| compound | symmetry | case | functional | remark | result |
|---|---|---|---|---|---|
| Pb3Se2SnTe2 | P4mm | - | PET-OMat-S (machine-learned potential) | - | minimum optical phonon frequency ω_min at the Γ point (imaginary modes negative) -67.46 1/cm |
| MgScSn6 | P4/mmm | - | PBEsol | - | minimum optical phonon frequency ω_min at the Γ point (imaginary modes negative) 51.18 1/cm |
| AuGeRh2 | Fm-3m | - | HSE06 | - | minimum optical phonon frequency ω_min at the Γ point (imaginary modes negative) 129.4 1/cm |
| TiV2CrN4 | R3m | - | PET-OMat-S (machine-learned potential) | - | minimum optical phonon frequency ω_min at the Γ point (imaginary modes negative) 94.38 1/cm |
| LaRhGa4Si2 | P4/mmm | - | HSE06 | - | minimum optical phonon frequency ω_min at the Γ point (imaginary modes negative) 68.30 1/cm |
| Nb8Pd | Fmmm | - | MACE-MPA-0 (machine-learned potential) | - | minimum optical phonon frequency ω_min at the Γ point (imaginary modes negative) 102.3 1/cm |
| FeGe3Ir4La2 | P-4m2 | - | PBEsol | not the ground state | minimum optical phonon frequency ω_min at the Γ point (imaginary modes negative) 61.81 1/cm |
| C3Si7 | Cm | - | PET-OMat-S (machine-learned potential) | - | minimum optical phonon frequency ω_min at the Γ point (imaginary modes negative) 148.7 1/cm |
| Au7Li | I4/mmm | - | PET-OMat-S (machine-learned potential) | - | minimum optical phonon frequency ω_min at the Γ point (imaginary modes negative) 43.64 1/cm |
| CFe3Li | Pm-3m | - | SevenNet-l3i5 (machine-learned potential) | - | minimum optical phonon frequency ω_min at the Γ point (imaginary modes negative) -71.88 1/cm |
| Mn2N | P63/mmc | - | HISS | - | minimum optical phonon frequency ω_min at the Γ point (imaginary modes negative) 140.8 1/cm |
| As3SbSi2Zn2 | C2 | - | SevenNet-0 (machine-learned potential) | - | minimum optical phonon frequency ω_min at the Γ point (imaginary modes negative) 61.43 1/cm |
| Hg2MgTe3 | P-3m1 | - | HISS | - | minimum optical phonon frequency ω_min at the Γ point (imaginary modes negative) -77.21 1/cm |
| MoV7 | I4/mmm | - | PET-OMat-S (machine-learned potential) | - | minimum optical phonon frequency ω_min at the Γ point (imaginary modes negative) 133.1 1/cm |
| Br4Cl2KLiTe | C2 | - | MACE-MPA-0+D3(BJ) (machine-learned potential) | - | minimum optical phonon frequency ω_min at the Γ point (imaginary modes negative) 26.39 1/cm |
| C12H16HgN2S8 | C2/m | - | r²SCAN+D3(BJ) | - | minimum optical phonon frequency ω_min at the Γ point (imaginary modes negative) 11.07 1/cm; mean high-frequency relative permittivity 3.655; mean long-wavelength refractive index 1.912 |
| C26H26S2 | P-1 | at 4 GPa | r²SCAN+D3(BJ) | - | minimum optical phonon frequency ω_min at the Γ point (imaginary modes negative) 83.27 1/cm |
| C4H12I4N2 | P-1 | at 3 GPa | HSE06 | - | minimum optical phonon frequency ω_min at the Γ point (imaginary modes negative) 47.14 1/cm |
| AlIn4N3Sb2 | Imm2 | - | MACE-MPA-0 (machine-learned potential) | - | minimum optical phonon frequency ω_min at the Γ point (imaginary modes negative) 14.48 1/cm |
| PbSSe4Zn4 | R3m | - | MACE-MPA-0 (machine-learned potential) | - | minimum optical phonon frequency ω_min at the Γ point (imaginary modes negative) -92.77 1/cm |
| CaFS | C2/m | - | SevenNet-0 (machine-learned potential) | - | minimum optical phonon frequency ω_min at the Γ point (imaginary modes negative) 83.13 1/cm |
| Cu2Ru3Ti2W | P4mm | - | PBEsol | - | minimum optical phonon frequency ω_min at the Γ point (imaginary modes negative) 87.02 1/cm |
| C2Ge5Sn7 | Cm | - | PET-MAD-S 1.6 (machine-learned potential) | - | minimum optical phonon frequency ω_min at the Γ point (imaginary modes negative) 38.41 1/cm |
| Cd3Mg2Se4Te | Imm2 | - | PBEsol | - | minimum optical phonon frequency ω_min at the Γ point (imaginary modes negative) 33.25 1/cm |
| Fe4Pd3Pt | I4/mmm | - | EAM (force field) | - | minimum optical phonon frequency ω_min at the Γ point (imaginary modes negative) 95.44 1/cm |
| Rb2PbSe2 | Ibam | - | PET-OMAD-S (machine-learned potential) | - | minimum optical phonon frequency ω_min at the Γ point (imaginary modes negative) 19.48 1/cm |
| Co4FeMn5 | P4/mmm | - | PBEsol | - | minimum optical phonon frequency ω_min at the Γ point (imaginary modes negative) 98.21 1/cm |
| Ag4BiPb | F-43m | - | LDA | - | minimum optical phonon frequency ω_min at the Γ point (imaginary modes negative) 25.90 1/cm |
| Al3As2BP2 | Pm | - | GFN1-xTB (tight binding) | - | minimum optical phonon frequency ω_min at the Γ point (imaginary modes negative) 45.27 1/cm |
| Cl4InNa2Tl | Imma | - | PET-MAD-S 1.6 (machine-learned potential) | - | minimum optical phonon frequency ω_min at the Γ point (imaginary modes negative) 30.82 1/cm |
| Hf2MoS8Ta | P3m1 | - | rVV10 | - | minimum optical phonon frequency ω_min at the Γ point (imaginary modes negative) 18.84 1/cm |
| NaInSbH | P63mc | - | PET-MAD-S 1.6 (machine-learned potential) | - | minimum optical phonon frequency ω_min at the Γ point (imaginary modes negative) 34.07 1/cm |